Calculated properties

Q: What does rev-vdW-DF2 give for a parallel SnSe$_{2}$ homobilayer with the stacking sequence AbC BcA (sites lettered from the bottom, anions in capitals) (remark: not checked against measurements; sensitive to the choice of valence shells)?
A: The stacking energy relative to AbC AbC is 37.02 meV per unit cell and the interlayer separation measured between the facing planes of atoms is 3.120 angstrom.

Task: estimate the HSE06 (partly with r2SCAN force constants) + T-matrix result for Au substituting for In in indium(III) phosphide (charge -2) (remark: not checked against measurements; the defect's scattering is probably a little low; a weak resonance can come from the cell's size).
Answer: resonant frequency of phonon–defect scattering 1.2 THz

Q: What does r2SCAN with HSE06 band edges give for the Cu interstitial in HZO [P2$_{1}$] (an ordered alloy) (remark: a lower state may be missing; the carriers may be the host's own; a further charge may be stable)?
A: The highest stable charge q is 3 e and the lowest value of q among the stable charge states is -1 e.

Q: What does RPBE on r2SCAN+rVV10 geometries give for a ferroelectric o-phase (Pca21) ZrO$_{2}$ (001) layer between two grounded Ir (111) contacts (8 cation planes thick, fcc Ir strained to fit the film, abrupt single-domain model, polarization counted from cubic fluorite) (remark: the same calculation in HSE06 missed its lab check; the electrode is strained by up to 6.2%)?
A: The electron injection barrier at the electrode from which the polarization points away is 2.31 eV, the electron barrier height for polarization directed toward the interface is 2.05 eV, the hole barrier height for polarization directed away from the interface is 1.65 eV and the Φ$_{p}$ (P pointing toward the interface) is 1.91 eV.

Q: What does HSE06 ΔSCF on r2SCAN+rVV10 geometries give for the clean surface of HfO$_{2}$ in the amorphous phase (remark: its lab check passed, but had no case like this; one small patch, and a learned potential made the glass; its calibration, in a metal, may not carry over)?
A: The Hf 4f7/2 core ionization energy at an interior site around 5 Å deep (from the vacuum level, calibrated to one experimental peak) is 21.77 eV.

Task: estimate the PBE0-D3(BJ)//ωB97X-D3(BJ) result for gaseous LiMe (name: methyllithium) (remark: not checked against measurements; more diffuse functions might bind the anion more).
Answer: adiabatic electron affinity 0.43 eV and VDE (anion) 0.42 eV

Task: estimate the LAK on r2SCAN geometries result for an O atom (neighbours Zn at 1.91 Å (which has 4 O), Zn at 1.92 Å (4 O), In at 2.19 Å (4 O), Zn at 2.25 Å (4 O); 2.25 Å from the defect) at an O vacancy holding one H (charge +1; as H on metal; the missing O was bonded to 1 In, 1 Ga and 1 Zn; nearest metals Ga at 1.8 Å, In at 2.1 Å, Zn at 2.5 Å, Ga at 2.8 Å and Zn at 3.4 Å) in amorphous oxide with a metal composition of In:Ga:Zn = 1:2:1 (remark: such values missed their lab check; a learned potential made the glass).
Answer: oxygen-17 quadrupolar coupling C_Q -3.23 MHz and electric field gradient asymmetry parameter 0.81

Q: What does B2GP-PLYP-D3(BJ)//ωB97X-D3(BJ) give for the gas-phase DEA reaction CF$_{3}$CF=CH$_{2}$ + e⁻ → CF$_{3}$CCH$_{2}$ + F⁻ (parent molecule: 2,3,3,3-tetrafluoropropene) (remark: not checked against measurements)?
A: The thermochemical reaction threshold ΔE(0 K) is 1.86 eV.

Task: estimate the PBEsol ΔSCF on r2SCAN geometries result for a substitutional S impurity in diamond (carbon) (charge 0, atom: C with 3 C at 1.51 to 1.55 Å and 1 S at 1.74 Å, 1.7 Å from the defect) (remark: such values missed their lab check).
Answer: ΔE$_{B}$(C 1s) relative to the perfect crystal 0.34 eV

Task: estimate the rev-vdW-DF2//r2SCAN+rVV10 result for the reaction SiHCl3(g) → SiHCl2* + Cl* (dissociative adsorption; SiHCl2 goes to the Ge atom and Cl to the Si atom) at neighbouring atoms of two dimers in one row (bare Si and bare Ge) on otherwise H-covered Si(001) with a (2×1) reconstruction (2.36 nm² cell) (remark: r2SCAN+rVV10 missed its lab check on barriers).
Answer: activation barrier from the adsorbed state 0.09 eV, transition state energy with respect to the isolated reactants -0.33 eV, backward reaction barrier 1.95 eV and ΔE‡_overall, largest rise from any state to a subsequent one 0.09 eV

Q: What does transition-state theory on rev-vdW-DF2//r2SCAN+rVV10 give for the reaction C6H11* + H2 → C6H12 + H* at a full inhibitor layer of 3-hexyne (bound by hexyne + H* → C6H11*; 2.8 per nm²) on Cu native-oxide surrogate, Cu$_{2}$O(100) with 5.6 bridging OH per square nanometer (1.43 nm² cell, gas at 10 Pa) (remark: r2SCAN+rVV10 missed its lab check on layers' densities and losses; a spin crossing wasn't calculated; with estimated vibrations)?
A: The log10 of the forward rate constant from the adsorbed state (s⁻¹) at 250 °C is -6.7.

Q: What does ωB97M-V//ωB97X-D3(BJ) give for the gas-phase dissociative ionization e⁻ + Ru(PF3)4 → Ru(PF3)3 + PF3⁺ + 2 e⁻ (remark: not checked against measurements; a ground state's spin is unsure)?
A: The thermochemical reaction threshold ΔE(0 K) is 13.20 eV.

Task: estimate the r²SCAN result for a Zn atom (bonded to 4 O; 3.39 Å from the defect) at an O vacancy (charge +2; the missing O was bonded to 1 In, 1 Ga and 1 Zn; nearest metals Zn at 2.0 Å, In at 2.3 Å, Ga at 2.5 Å, Zn at 3.1 Å and In at 3.3 Å) in a-InGaZnO$_{4}$ (cooling rate 270 K/ps) (remark: not checked against measurements; a learned potential made the glass; without the cell's charged background, about 0.2 eV higher per unit of positive charge; with the core hole its sign may differ).
Answer: initial-state chemical shift of the Zn 1s binding energy from its mean in the defect-free film 0.19 eV and initial-state contribution to the Zn 1s binding energy shift, referenced to the same atom with no defect present 0.06 eV

Task: estimate the harmonic transition-state theory on r2SCAN+rVV10//rev-vdW-DF2 result for the reaction Ru(EtCp)2* → Ru(EtCp)* + (EtCp)* on Ru(10-15) precovered with 1.2 (EtCp) per nm² (1.69 nm² cell) (remark: the same calculation in rev-vdW-DF2 missed its lab check on clean surfaces' barriers; an adsorbed state may be short-lived; may be too fast, as any rise to the separated fragments isn't counted).
Answer: log10 of the forward rate constant in s⁻¹ at 200 °C 12.8, log10 of the forward rate constant in s⁻¹ at 300 °C 12.8 and log10 of the forward rate constant in s⁻¹ at 400 °C 12.8

Q: What does HSE06 on r2SCAN geometries give for an In atom (bonded to 5 O at 2.07 to 2.24 Å) in amorphous In-Ga-Zn oxide (In:Ga:Zn = 2:1:1) (defect-free, quenched sample 6) (remark: such values missed their lab check, which had only other elements; a learned potential made the glass)?
A: The C_Q (e²qQ/h) of ¹¹⁵In is 178 MHz.

Q: What does ωB97M-V/SMD//B3LYP-D4 give for the aqueous cleavage of the Ga-As bond of Ga(OH)2(H2O)-AsH2 (a cluster model of GaAs) by acid hydrolysis with H3O⁺ (3 further explicit waters, etchant at 1 mol/L, hydrolysis) (remark: this method missed its lab check; the metal has fewer neighbors than in many solids, so may react far more easily than its film; the metal may hold too few waters; ωB97M-V's barriers on metals are below measured ones)?
A: The gas-phase electronic energy component of the Gibbs free energy of activation at 25 °C is 136.8 kJ/mol, the continuum solvation component of the Gibbs free energy barrier at 25 °C is -49.2 kJ/mol, the zero-point component ΔE$_{ZPE}$ of the Gibbs activation energy at 25 °C is -15.0 kJ/mol, the thermal enthalpy contribution to the Gibbs free energy of activation at 25 °C is -0.6 kJ/mol and the entropy correction (-TΔS) to the Gibbs activation energy at 25 °C is 1.3 kJ/mol.